Computed values

gaseous WCl4(OiPr)2⁺ (doublet, cation of: tetrachlorodiisopropoxotungsten) was studied in ωB97X-D3(BJ) (remark: the ion is at best metastable), where its net Hirshfeld charge on the W atom equals 0.68 e, its minimum Hirshfeld charge on a single Cl atom equals 0.01 e, its maximum Hirshfeld atomic charge q_max(Cl) equals 0.04 e, its Hirshfeld charge on each isopropoxo ligand equals 0.11 e, its Hirshfeld ρ_s(W) equals 0.01 and its lowest spin population on an individual chlorine atom from Hirshfeld analysis equals 0.00.